compound  space group  system  method  calculated widest gap near the Fermi level [eV]  calculated gap between filled and empty levels [eV]  observed
InGaTe3  #1  neutral Te monovacancy (next to 2 Ga and 1 In), periodic cell with 30 atoms  HSE06  1.146  1.146  -
thorium(IV) phosphide  #220  -  HSE06  0.675  0.675  band gap = 0.43 eV (Th3P4 type)